Ag3VS4 (I-42m)
functional: hybrid DFT (HSE06)
calculated E_g: 1.0 eV

germanium(II) sulfide (GeS) (Pm, no. 6), interstitial hydrogen atom
functional: the study of a defect (r2SCAN+rVV10, against HSE06's band edges)
formation energy of the defect with the Fermi level at mid-gap, under growth conditions that favour it: 1.32 eV

NaGa5S8 (sodium gallium sulfide) (Cmc21, no. 36)
functional: r2SCAN+rVV10
volume per atom: 22 Å³ per atom

LiO4Ti2 spinel
functional: DFT (r2SCAN)
remark: the magnetic order is undecided
largest site-resolved magnetic moment: 0.20 μ_B
saturation magnetisation μ_0M_s: 0.09 T
Fermi-level spin polarization magnitude: 23 %
energy change from FM to the most stable non-FM ordering: 4 meV per magnetic atom